DFT results

Neutral C(i) in Sn2Ge5C in #6 (32-atom cell) was studied in HSE06, where its density of states within about 0.4 eV of the Fermi level equals 0.082 states/eV per atom.
Within LDA, Ba3SrMg4Ag4 in #38 is found to have a density of states within about 0.4 eV of the Fermi level of 0.677 states/eV per atom.
Within r2SCAN+SOC, neutral Mo(Pt) in NbMo2Pt in #131 (32-atom cell) is found to have a density of states within about 0.4 eV of the Fermi level of 0.979 states/eV per atom.
Within r2SCAN, NiAuSn3 in #14 is found to have a density of states within about 0.4 eV of the Fermi level of 0.423 states/eV per atom.
Hf2B3 in Cmcm was studied in HISS, where its density of states within about 0.4 eV of the Fermi level equals 0.183 states/eV per atom.
Within r2SCAN+SOC, Al(Sn) in Ba3LaSn2O9 in #164 (1 in 4) is found to have a density of states within about 0.4 eV of the Fermi level of 0.695 states/eV per atom.
Within r2SCAN, P(N) in hexagonal Co3N (1 in 6) is found to have a density of states within about 0.4 eV of the Fermi level of 0.840 states/eV per atom, a spin polarisation near the Fermi level of -57.95 %, a net spin moment of the cell of 22.64 μB and a largest spin moment on one atom of 1.399 μB.
A neutral Ca interstitial in CaPd2Sn in P63/mmc (32-atom cell) was studied in r2SCAN+rVV10, where its density of states within about 0.4 eV of the Fermi level equals 0.433 states/eV per atom.